Calculated properties

Within r2SCAN meta-GGA, Ge$_{2}$SiC$_{2}$ (Ima2, no. 46) is found to have an enthalpy of formation of 0.7 eV atom⁻¹.
Within r2SCAN meta-GGA, HfZrSi$_{2}$As$_{2}$ (P4mm, no. 99) is found to have an enthalpy of formation of -0.8 eV atom⁻¹.
Within GGA-PBEsol, MnFe$_{2}$Pt$_{2}$Pd (P4/mmm, no. 123) is found to have an enthalpy of formation of -0.1 eV atom⁻¹.
CsCl-type LaIn (Pm$\bar{3}$m, no. 221) was studied in HSE06 hybrid DFT, where its enthalpy of formation equals -0.6 eV atom⁻¹.
Within GGA-PBEsol, Zn$_{2}$GeAs$_{3}$ (Cm, no. 8) (remark: doubtful: it relaxed to a cell whose proportions differ from the given one's by over 8%) is found to have an enthalpy of formation of -0.1 eV atom⁻¹.
Within HSE06 hybrid DFT, Rh$_{3}$In$_{4}$ (R$\bar{3}$m, no. 166) (remark: doubtful: it includes the strain energy of another functional's geometry) is found to have an enthalpy of formation of -0.6 eV atom⁻¹.
Ta$_{5}$B$_{6}$ (Cmmm, no. 65) was studied in PET-MAD-S 1.6 (machine-learned potential), where its enthalpy of formation equals -0.9 eV atom⁻¹.
Within PET-MAD-S 1.6 (machine-learned potential), Nb$_{3}$V$_{2}$W$_{3}$ (Immm, no. 71) is found to have an enthalpy of formation of 0.0 eV atom⁻¹.
Within GGA-PBEsol, TaCrIr$_{6}$ (P4/mmm, no. 123) is found to have an enthalpy of formation of -0.4 eV atom⁻¹.
Within GGA-PBEsol, Sn$_{2}$Cd$_{3}$Se$_{3}$Te$_{2}$ (R$\bar{3}$m, no. 166) is found to have an enthalpy of formation of -0.4 eV atom⁻¹.
W2TaSe6 (Cm) was studied in rev-vdW-DF2, where its enthalpy of formation equals -0.6 eV atom⁻¹.
Within SevenNet-l3i5 (machine-learned potential), BaCa$_{2}$Hg$_{4}$ (Immm, no. 71) is found to have an enthalpy of formation of -0.5 eV atom⁻¹.
SrCaS$_{2}$O$_{8}$ (R$\bar{3}$, no. 148) was studied in SevenNet-l3i5 (machine-learned potential), where its enthalpy of formation equals -2.2 eV atom⁻¹.
Within TM, C$_{30}$H$_{36}$Br$_{2}$N$_{2}$O$_{4}$ (P$\bar{1}$, no. 2) (remark: doubtful: it includes the strain energy of another functional's geometry) is found to have an enthalpy of formation of -0.2 eV atom⁻¹.
Within LAK, CuGe$_{4}$Se$_{3}$Te$_{2}$ (I4mm, no. 107) (remark: doubtful: it includes the strain energy of another functional's geometry) is found to have an enthalpy of formation of 0.1 eV atom⁻¹.
NbCoPb (P$\bar{6}$2m, no. 189) was studied in r2SCAN meta-GGA (remark: doubtful: it includes the strain energy of another functional's geometry), where its enthalpy of formation equals 0.3 eV atom⁻¹.
Sc$_{3}$RhCu$_{2}$Ge$_{3}$ (Amm2, no. 38) was studied in AM05 (remark: doubtful: it includes the strain energy of another functional's geometry), where its enthalpy of formation equals -0.8 eV atom⁻¹.
CsNa$_{2}$As (Fm$\bar{3}$m, no. 225) was studied in GGA-PBEsol, where its enthalpy of formation equals -0.3 eV atom⁻¹.
CaSn$_{2}$Se$_{3}$ (Immm, no. 71) was studied in DFT-LDA (remark: doubtful: it includes the strain energy of another functional's geometry), where its enthalpy of formation equals -0.9 eV atom⁻¹.
Within DFT-LDA, B$_{6}$P$_{5}$As (Cm, no. 8) (remark: doubtful: it includes the strain energy of another functional's geometry) is found to have an enthalpy of formation of -0.4 eV atom⁻¹.
BaSbSe$_{2}$F (P2$_{1}$/c, no. 14) was studied in r2SCAN+D3(BJ), where its enthalpy of formation equals -1.9 eV atom⁻¹.
Within RPA@r2SCAN, rock-salt stannous selenide (remark: doubtful: it includes the strain energy of another functional's geometry) is found to have an enthalpy of formation of -0.4 eV atom⁻¹. When SnSe (Pnma) is measured, the formation enthalpy is -21.7 kcal/mol, or -0.471 eV/atom (298 K, hot-zone calorimetry).
rhombohedral LaLiSe2 (R-3m) was studied in MACE-MPA-0+D3(BJ) (machine-learned potential), where its enthalpy of formation equals -1.8 eV atom⁻¹.
ScGe$_{2}$BiTe$_{5}$ (P3m1, no. 156) was studied in rev-vdW-DF2, where its enthalpy of formation equals -0.4 eV atom⁻¹.